Computed values

When the (10-10) facet of nickel silicide (Ni₅Si) (P-62m) (7.3 Å thick film) is calculated with GGA-PBEsol, the workfunction is 4.70 eV. We ran GGA-PBEsol on rubidium lithium yttrium chloride (RbLi₂YCl₆) (R-3) and found that its c33 is 24.12 GPa, its c44 is 5.42 GPa, its Poisson's ratio from the Hill-averaged bulk and shear moduli is 0.281, its longitudinal wave velocity of the polycrystalline aggregate is 3.361 km s⁻¹, its transverse elastic wave velocity in the polycrystal is 1.854 km s⁻¹ and its θD^el is 201.6 K. When Li₂CdSiS₄(100) surface (I-4) (8.4 Å thick film) is calculated with HSE06 hybrid DFT, the surface energy per unit area is 0.55 J/m². We ran MACE-MPA-0+D3(BJ) (machine-learned potential) on GaSiO₃ (P-31m) and found that its ΔEf is -2.47 eV atom⁻¹. When a neutral H vacancy defect (site 1 of 4) in ZnN₂H₄Te (P2₁) (32-site supercell) is calculated with r²SCAN+D3(BJ)-ATM, the net magnetic moment of the simulation cell (spin only) is 1 μB. We ran SevenNet-l3i5 (machine-learned potential) on a neutral C vacancy (next to 6 Hf) in Hf2Zr2C3O (R-3m) (32-atom cell, from the pure elements) and found that its E_form is 1.45 eV. We ran optB88-vdW on intermetallic Fe₅CoPt₄ (Pmmm) (remark: doubtful: it includes the strain energy of another functional's geometry) and found that its ΔEf is -0.14 eV atom⁻¹. When neutral Zr on the Se site (site 2 of 4) in Zr₂TiS₂Se₄ (P3m1) (relative to the pure elements, supercell of 36 atoms) is calculated with rVV10 (remark: doubtful: a label or description may not fit the structure that was computed), the E_form is 2.19 eV. We ran r²SCAN+SOC on LaCuIrGe2 (I-4m2) and found that its density of states within about 0.2 eV of the Fermi energy is 0.578 states/eV per atom. We ran PBEsol+SOC on the (100) surface of CoPtPdNi (I-4m2) (5.6 Å film) and found that its workfunction is 5.12 eV. When lithium calcium germanide (Li₂CaGe) (Fm-3m) is calculated with HSE12s+SOC, the theoretical lowest direct band-gap energy E_dir is 0.354 eV. When a neutral Nb vacancy defect (site 4 of 4) in Ta₄Nb₄AsP₇ (Cm) (32-site supercell) is calculated with DFT-LDA, the density of states within about 0.4 eV of the Fermi energy is 0.395 states/eV per atom.